DFT results

Formula  Space group  Method  Mass density [g/cm3]  ΔE vs. competing phases [meV/atom]  N(E<sub>F</sub>) [per eV per atom]
TbFe8Al4  I4/mmm  DFT-r2SCAN  6.52  81  0.60